Formula & Space group & Case & Theory & Remark & Equilibrium activation energy of diffusion by V vacancies, from its most stable site (V-rich) [eV] & Equilibrium activation energy of diffusion by V vacancies, from its most stable site (N-rich) [eV] \\
\hline
trigonal V$_2$N & P$\bar{3}$1m & solute Y atoms, chemical potentials bounded by the elemental phases or spontaneous vacancy formation, competing compounds not considered & optB86b-vdW on r²SCAN geometries & the same calculation in r2SCAN missed its lab check & 4.98 & 3.34 \\